Computed values

an unsupported 5-cation-layer Hf0.5Zr0.5O2 (101) slab cleaved from the tetragonal P42/nmc phase (indexed on a 3.6 × 3.6 × 5.2 Å cell, Hf and Zr in alternate planes, in-plane lattice relaxed, with areas as cut, bare) was studied in r2SCAN+rVV10 (remark: not checked against measurements), where its interlayer spacing between cation layers 1 and 2 (numbered from the surface with the higher vacuum level) equals 3.021 angstrom, its interlayer spacing between cation layers 2 and 3 (numbered from the surface with the higher vacuum level) equals 3.091 angstrom, its interlayer spacing between cation layers 3 and 4 (numbered from the surface with the higher vacuum level) equals 3.090 angstrom and its interlayer spacing between cation layers 4 and 5 (numbered from the surface with the higher vacuum level) equals 3.006 angstrom.
a freestanding (-111)-oriented monoclinic HfO2 (P21/c) thin film with a thickness of 5 cation layers (added O coverage of 1 per 44 Å² on each face, bound as peroxide) was studied in r2SCAN+rVV10 (remark: not checked against measurements), where its distance between cation planes 1 and 2, counting inward from the surface (average of top and bottom faces) equals 3.158 angstrom and its distance between cation planes 2 and 3, counting inward from the surface (average of top and bottom faces) equals 3.137 angstrom.
an isolated slab with 8 metal-atom layers built from bulk ferroelectric Pca21 ZrO2 in the (111) orientation (P along [001], double-sided H2O adsorption (4 per face) with 1 H⁺ removed at P+ and re-adsorbed at P−, all per 46 Å² cell) was studied in r2SCAN+rVV10 (remark: not checked against measurements), where its interplanar spacing of cation planes 1 and 2, indexed from the surface the polarization points toward equals 2.948 angstrom, its interplanar spacing of cation planes 2 and 3, indexed from the surface the polarization points toward equals 2.957 angstrom, its interplanar spacing of cation planes 3 and 4, indexed from the surface the polarization points toward equals 2.963 angstrom, its interplanar spacing of cation planes 4 and 5, indexed from the surface the polarization points toward equals 2.965 angstrom, its interplanar spacing of cation planes 5 and 6, indexed from the surface the polarization points toward equals 2.967 angstrom and its interplanar spacing of cation planes 6 and 7, indexed from the surface the polarization points toward equals 2.965 angstrom.